Computed values

1. layered hexagonal phase of ZnO with a cobalt cation fraction of 16.7%, constrained to stay flat, 0 GPa, Zn40Co8O48 quasirandom supercell, single configuration: DFT (PBEsol) (remark: not checked against measurements) a-axis lattice constant 3.410 Å, lattice parameter c 4.457 Å
2. (Sc, V) co-doped rutile TiO2 with 1 Sc and 1 V on Ti sites in 16 formula units, most stable configuration found, cell and ions fully relaxed, Cm symmetry, ideal rutile axes (a ≤ b): DFT-LDA (remark: not checked against measurements) a-axis lattice constant 4.561 Å, lattice parameter b 4.561 Å, c 2.927 Å, formula-unit volume 30.44 Å^3, max(abs(α − 90°), abs(β − 90°), abs(γ − 90°)) 0.2 deg
3. perovskite SrZrO3 supercell of 8 formula units with 1 Zr replaced by Al and another 1 by Ta, minimum-energy configuration among those sampled, fully optimized, P-1 symmetry, a ≤ b ≤ c in pseudocubic notation: r2SCAN+rVV10 (remark: not checked against measurements) a-axis lattice constant 4.046 Å, lattice parameter b 4.047 Å, c 4.055 Å, formula-unit volume 66.39 Å^3, avg. ∠M–X–M (X = anion linking MX₆ octahedra) 160.9 deg, max(abs(α − 90°), abs(β − 90°), abs(γ − 90°)) 0.1 deg
4. rock salt Zn0.67Mg0.33O with Se on 4.17% of the anion sites, 0 GPa, Zn32Mg16O46Se2 quasirandom supercell, single configuration: r2SCAN+rVV10 (remark: not checked against measurements) a-axis lattice constant 4.294 Å
5. zinc blende GaN with Sr on 8.33% of the cation sites and Hf on 8.33% of the cation sites, stress-free, one quasi-random Ga40Sr4Hf4N48 cell: r2SCAN meta-GGA (remark: not checked against measurements) a-axis lattice constant 4.616 Å
6. (Ca, Ge) co-doped layered hexagonal AlN with 25% Ca and 25% Ge on the cation sites, layers held flat, 0 GPa, Al24Ca12Ge12N48 quasirandom supercell, single configuration: DFT-LDA (remark: not checked against measurements) a-axis lattice constant 3.446 Å, lattice parameter c 4.369 Å
7. Mg-doped polar orthorhombic (Pca2_1) HfO2 with Mg on 3.12% of cation sites, compensating vacancies on 1.56% and uncompensated vacancies on 3.12% of the O sites, 0 GPa, Hf31MgO61 quasirandom supercell, single configuration: DFT-LDA (remark: not checked against measurements) a-axis lattice constant 5.172 Å, lattice constant b 4.969 Å, lattice parameter c 4.993 Å
8. Sr-Ge codoped zincblende AlN with 12.5% and 12.5% of the cations replaced, respectively, 0 GPa, Al36Sr6Ge6N48 quasirandom supercell, single configuration: DFT (PBEsol) (remark: not checked against measurements) a-axis lattice constant 4.520 Å
9. rock-salt MgO with 1 B for Mg and 1 Li for Mg in 16 formula units, lowest arrangement found, stress-free, space group Cm, pseudocubic axes a ≤ b ≤ c: r2SCAN+rVV10 (remark: not checked against measurements) a-axis lattice constant 4.177 Å, lattice parameter b 4.177 Å, c 4.205 Å, formula-unit volume 18.34 Å^3, max(abs(α − 90°), abs(β − 90°), abs(γ − 90°)) 0.7 deg
10. (Ca, Ti) co-doped layered hexagonal AlN with 8.33% Ca and 8.33% Ti on the cation sites, layers held flat, on a wurtzite-phase (0001) template at -3% epitaxial strain, single quasirandom Al40Ca4Ti4N48 supercell: r2SCAN meta-GGA (remark: not checked against measurements) a-axis lattice constant 3.088 Å, lattice parameter c 4.819 Å
11. the 180° domain wall on (010) in polar orthorhombic (Pca21) Hf0.806Ce0.194O2, with the tetragonal pattern kept and the polar layers in register, one random arrangement of 216 sites: r2SCAN+rVV10 cell length a (monodomain) 5.291 Å, lattice constant b (of a single domain) 5.107 Å, c (single domain) 5.140 Å
12. layered hexagonal (held flat) AlN with Mg on 25% of the cation sites and Hf on 25% of the cation sites, with the dopants confined to every second basal plane, stress-free, Al24Mg12Hf12N48 cell: r2SCAN meta-GGA (remark: not checked against measurements) a-axis lattice constant 3.494 Å, lattice parameter c 4.359 Å
13. 8-formula-unit BaZrO3 perovskite supercell with 1 In substituted for Zr and 1 F for O, lowest-energy configuration found, zero stress, space group Pm, pseudocubic axes with a ≤ b ≤ c: DFT-LDA (remark: not checked against measurements) a-axis lattice constant 4.131 Å, lattice parameter b 4.156 Å, c 4.163 Å, formula-unit volume 71.46 Å^3, avg. ∠M–X–M (X = anion linking MX₆ octahedra) 169.8 deg
14. Hf0.25Zr0.75O2:La (Pca2₁, 6.25% cation-site substitution, 1.56% of O sites vacant for charge balance), 0 GPa, Zr23Hf7La2O63 quasirandom supercell, single configuration: HSE06 hybrid DFT (remark: not checked against measurements) a-axis lattice constant 5.295 Å, lattice constant b 5.079 Å, lattice parameter c 5.123 Å
15. perovskite BaZrO3 with 1 Zr replaced by Ce in a supercell of 8 formula units, R-3 phase, no external stress, a ≤ b ≤ c in pseudocubic notation: r2SCAN+rVV10 (remark: not checked against measurements) a-axis lattice constant 4.219 Å, lattice parameter b 4.219 Å, c 4.219 Å, formula-unit volume 75.08 Å^3, avg. ∠M–X–M (X = anion linking MX₆ octahedra) 169.6 deg, max(abs(α − 90°), abs(β − 90°), abs(γ − 90°)) 0.1 deg
16. polar orthorhombic (Pca21) HfO2 with Y on 6.25% of the cation sites, Ce on 3.12% of the cation sites and compensating vacancies on 1.56% of the O sites, stress-free, one quasi-random Hf29Y2CeO63 cell: HSE06 hybrid DFT (remark: not checked against measurements) a-axis lattice constant 5.263 Å, lattice constant b 5.063 Å, lattice parameter c 5.101 Å
17. rs-AlN with 25 cation% Be and 25 cation% Zr, 0 GPa, Al24Be12Zr12N48 quasirandom supercell, single configuration: DFT-LDA (remark: not checked against measurements) a-axis lattice constant 4.197 Å
18. Al,H-codoped polar orthorhombic HfO2 (Pca2₁) with Al on 3.12% of cation sites and H on 1.56% of anion sites, 0 GPa, Hf31AlO63H quasirandom supercell, single configuration: r2SCAN meta-GGA (remark: not checked against measurements) a-axis lattice constant 5.246 Å, lattice constant b 5.016 Å, lattice parameter c 5.042 Å
19. Sr-Ge codoped zincblende AlN with 16.7% and 16.7% of the cations replaced, respectively, 0 GPa, Al32Sr8Ge8N48 quasirandom supercell, single configuration: r2SCAN meta-GGA (remark: not checked against measurements) a-axis lattice constant 4.571 Å
20. (Ca, Si) co-doped layered hexagonal Al0.75Sc0.25N with 4.17% Ca and 4.17% Si on the cation sites, layers held flat, 0 GPa, Al32Sc12Si2Ca2N48 quasirandom supercell, single configuration: DFT-LDA (remark: not checked against measurements) a-axis lattice constant 3.399 Å, lattice parameter c 4.216 Å